DFT results

1. FeGa [Cmcm]: r²SCAN+rVV10 (remark: not the ground state) density of states within about 0.2 eV of the Fermi energy 0.424 states/eV per atom, average band velocity magnitude at E_F 4.835 10⁵ m/s, degree of spin polarisation around E_F -38.05 %, largest local spin magnetic moment μ_spin 2.520 Bohr magnetons